Calculations on orthorhombic Rb2Co3Se4 (space group Fmmm) with r2SCAN+rVV10 yield a net magnetic moment μ of 0.00 μ_B/atom.
With HSE06, we obtain for KTl2UI6 (space group R3) a theoretical minimum direct band gap of 3.04 eV.
With HSE06, we obtain for monoclinic Rb2BaNpS4 (space group P2/m) a theoretical minimum direct band gap of 2.43 eV.
With r²SCAN, we obtain for monoclinic La2Mg3Ga2 (space group C2/m) an electronic DOS at the Fermi energy of 0.54 per eV per atom.